First-principles data

compound & space group & method & remark & energy of formation [eV per atom] \\
\hline
Pb$_3$BeN$_2$O & #123 & MACE-MPA-0 (machine-learned potential) & - & -0.09 \\
Fe-Co-Ni compound Fe$_2$Co$_3$Ni & #12 & GGA-PBEsol & - & 0.02 \\
HfGeO$_4$ & #88 & GGA-PBEsol & - & -2.75 \\
cobalt iron oxide (CoFeO$_3$) & #161 & r²SCAN & doubtful & -1.43 \\
Hf-Ti-Ru compound Hf$_2$Ti$_2$Ru & #166 & WC & - & -0.37 \\
Sr-Pt compound Sr$_4$Pt & #10 & GAM & - & -0.26 \\
BPO$_4$ & #216 & RPA@r2SCAN & - & -2.32 \\
La$_2$CuSbS$_5$ & #46 & r2SCAN+D4 & - & -1.63 \\